ZrPt2Se5Te in Cm, sheet, 3 layers | r2SCAN+rVV10 (remark: doubtful) | VBM depth below vacuum: 5.1 eV
CdSiPAs in Cc, (010) surface, 8.1 Å film | PBEsol | calculated VBM–CBM gap: 0.8 eV
hexagonal Au7Cu2 in P-62m, #189 | PBEsol | heat of formation: 0.0 eV atom⁻¹
hexagonal AuIn in P6_3/mmc, #194, (10-10) slab, 11.2 Å thick film | HISS+SOC (remark: doubtful: it includes the strain energy of another functional's geometry) | surface energy σ: 0.7 J/m²
trigonal Ag2Al4CuIr in P3m1, #156, (11-20) slab, 10.5 Å thick film | r2SCAN+SOC | calculated VBM–CBM gap: 0.0 eV
tetragonal Ni4Sn6Y in I-42m, #121, (001) slab, 9.3 Å thick film | PBEsol | surface energy σ: 0.7 J/m²
hexagonal CTi2Tl in P6_3/mmc, #194, B-on-C substitution (BC), 1/8 substitution | r2SCAN | lattice parameter a: 3.173 angstrom | lattice parameter c: 14.16 angstrom | avg. dopant–NN distance (6 neighbors): 2.180 angstrom | per-atom volume change ΔV/V_0: 0.894 %
RuRh3 in I4/mmm, (100) surface, 5.7 Å film | r2SCAN | work function Φ: 4.9 eV
RuPt2NiAl4 in I4/mmm, Co substituting for Ni, 1 in 4 | HSE06 | electronic density of states near the Fermi level (within about 0.4 eV): 0.240 states/eV per atom
monoclinic As2NRu2Sr2 in C2/m, #12 | rev-vdW-DF2 | electronic density of states near the Fermi level (within about 0.4 eV): 0.501 states/eV per atom
hexagonal Ge2IrMg4Pd in P-6m2, #187 | SevenNet-l3i5 (machine-learned potential) | heat of formation: -0.4 eV atom⁻¹
NiAsS in P213, neutral S vacancy, 24-atom cell | LDA | electronic density of states near the Fermi level (within about 0.4 eV): 0.486 states/eV per atom